DFT results

We ran r2SCAN on Sr2InTaO6 (space group P21/c) (at 600 K) and found that its κL is 2.3 W/mK, its phonon thermal conductivity of the isotopically pure crystal is 2.3 W/mK, its lattice thermal conductivity at a grain size of 100 nm is 2.0 W/mK, its phonon thermal diffusivity Dph is 0.79 mm²/s, its isochoric heat capacity Cv is 2.91 MJ/(m³ K) and its heat-capacity-weighted anharmonic phonon linewidth as a percentage of frequency is 6.4.
When NbO2 (space group I41/a) is calculated with r2SCAN (remark: without LO-TO splitting), the highest Γ-point phonon frequency is 768 cm-1.